* AgAlCo₂ (No. 123): DFT-PBEsol near-Fermi-level density of states (DOS, window half-width ≈ 0.4 eV) 1.148 states/eV per atom, spin polarization ratio near the Fermi energy -71.21 %, highest spin magnetic moment among all atomic sites 1.077 μB, MCA energy (positive for easy-axis anisotropy) -0.110 meV per atom, magnetocrystalline anisotropy energy per unit volume (positive values favor an easy axis) -1.405 MJ/m³, atomic orbital magnetic moment (most magnetic element) 0.073 μB
* C₃NbTiW₂ (No. 8), m/n superlattice, m = 1, n = 1: OFR2 near-Fermi-level density of states (DOS, window half-width ≈ 0.4 eV) 0.332 states/eV per atom
* MgZr2 (R-3m): hybrid DFT (HSE06) near-Fermi-level density of states (DOS, window half-width ≈ 0.4 eV) 0.484 states/eV per atom
* YNi2Ge2 (P4/nmm): r2SCAN+rVV10 near-Fermi-level density of states (DOS, window half-width ≈ 0.4 eV) 0.514 states/eV per atom
* CuHgMn₂Zn₆Zr₂ (No. 160), m/n superlattice, m = 1, n = 1: AM05 near-Fermi-level density of states (DOS, window half-width ≈ 0.4 eV) 0.559 states/eV per atom, spin polarization ratio near the Fermi energy -79.38 %, highest spin magnetic moment among all atomic sites 2.565 μB
* Bi₂N₂Pb₃Sr₃ (No. 187), m/n superlattice, m = 1, n = 1: DFT (LDA) near-Fermi-level density of states (DOS, window half-width ≈ 0.4 eV) 0.186 states/eV per atom
* GeTi₂ (No. 140): r2SCAN-L (remark: doubtful: the average over energy may be far from the value at the Fermi level itself, and can even change the other way) near-Fermi-level density of states (DOS, window half-width ≈ 0.4 eV) 0.642 states/eV per atom
* CaGeNiPdSi (No. 129), m/n superlattice, m = 1, n = 1: hybrid DFT (HSE06) near-Fermi-level density of states (DOS, window half-width ≈ 0.4 eV) 0.396 states/eV per atom
* TiFe2Al (P4/mmm): DFT-PBEsol near-Fermi-level density of states (DOS, window half-width ≈ 0.4 eV) 1.135 states/eV per atom, spin polarization ratio near the Fermi energy -30.26 %, highest spin magnetic moment among all atomic sites 0.333 μB
* A15 IrV₃: DFT (r2SCAN) near-Fermi-level density of states (DOS, window half-width ≈ 0.4 eV) 0.720 states/eV per atom
* Nb₂Si₄TiZr (No. 6): DFT-PBEsol near-Fermi-level density of states (DOS, window half-width ≈ 0.4 eV) 0.503 states/eV per atom
* D023 Al₃Ti: DFT (LDA) near-Fermi-level density of states (DOS, window half-width ≈ 0.4 eV) 0.364 states/eV per atom